* Sn2SSe3 (space group Cm): HLE16 (remark: doubtful) conduction-band effective mass 0.72 m₀
* LaIr2GeP (space group Cmme): hybrid DFT (HSE06) density of states N(E) averaged over approximately EF ± 0.4 eV 0.357 states/eV per atom
* Co2Pt(110) surface (space group I4/mmm), 3.7 Å film: HISS magnetic moment per atom 1.61 Bohr magnetons per atom
* CaMgGe(100) surface (space group Pnma), 18.5 Å film: r2SCAN+rVV10 specific surface energy 1.01 J/m2
* MgVO2 (space group C2/m): r2SCAN+D3(BJ)-ATM highest spin magnetic moment among all atomic sites 2.268 μ_B
* InGaTe3 (space group Cc), (010) surface, 19.2 Å film: PET-OMat-S+D3(BJ) (machine-learned potential) specific surface energy 0.40 J/m2
* Ti2V2C3N(11-20) surface (space group R-3m), 7.4 Å film: hybrid DFT (HSE06) density of states N(E) averaged over approximately EF ± 0.2 eV 0.271 states/eV per atom
* VWMo2Si8(010) surface (space group Cmm2), 11.7 Å film: HISS+SOC calculated VBM–CBM gap 0.00 eV
* Mn6Co5Ni(001) surface (space group Immm), 12.0 Å film: DFT-PBEsol work function 4.76 eV
* In5Ga3Te2Se6 (space group Cm): HSE06+D3 unit-cell parameter a 17.34 Å, b lattice parameter 4.009 Å, cell length c 13.84 Å, crystallographic density Dx 5.253 g/cc, mean nearest-neighbour distance 2.569 Å, cell angle beta (conventional cell) 96.62 degrees
* rock-salt CaO (space group Fm-3m), Pd substituting for Ca, 1 in 16: DFT (r2SCAN) unit-cell parameter a 4.774 Å, average distance from the dopant site to its 6 nearest neighbors 2.389 Å, volumetric strain based on volume per atom -1.268 %
* Sn5S4Se6 (space group P3m1): HSE06+D3 unit-cell parameter a 3.746 Å, cell length c 31.27 Å
* Ga2Al4P3Sb3 (space group Pm), point defect Cu_i⁰, 48-atom cell: DFT (r2SCAN) maximum host-atom displacement Δr_max 0.115 Å
* TbAgTe2 (space group P-421m): hybrid DFT (HSE06) (remark: not the ground state; doubtful) calculated VBM–CBM gap 1.47 eV
* Y2Ir4CuP3 (space group P-4m2), point defect C_P (4-fold site), 1 in 12: hybrid DFT (HSE06) density of states N(E) averaged over approximately EF ± 0.4 eV 0.206 states/eV per atom
* In3Se4 (space group R-3m): rMS-RPBEl density of states N(E) averaged over approximately EF ± 0.4 eV 0.196 states/eV per atom
* LaSbP2(010) surface (space group Cm), 4.0 Å film: HLE17 conduction band minimum below the vacuum level 5.70 eV
* Pb7Se3Te4 (space group P1), point defect V_Te⁰ (site 1 of 4), 42-atom cell, from the pure elements: PET-MAD-S 1.6 (machine-learned potential) formation enthalpy 2.34 eV
* SnH2F2 (space group P21), sheet, 1 layer: HSEsol calculated Eg^dir 5.772 eV
* Cd2HgZnS4 (space group Pm), point defect Cu_Hg, 1 in 4: r2SCAN+D3(BJ)-ATM calculated widest gap in the density of states around EF 0.948 eV, calculated energy gap between occupied and unoccupied states 0.000 eV
* Ti2TaC2N(10-10) surface (space group P-3m1), 10.6 Å film: MACE-MPA-0 (machine-learned potential) specific surface energy 3.18 J/m2
* W2SeTe3 (space group P2/m): r2SCAN+rVV10 enthalpy of formation -0.20 eV per atom
* MgZr2Ti(110) surface (space group P4/mmm), 8.5 Å film: HISS calculated VBM–CBM gap 0.00 eV
* Ti5TaC5 (space group P-1), neutral Ta interstitial, 33-atom cell: DFT (r2SCAN) maximum host-atom displacement Δr_max 1.083 Å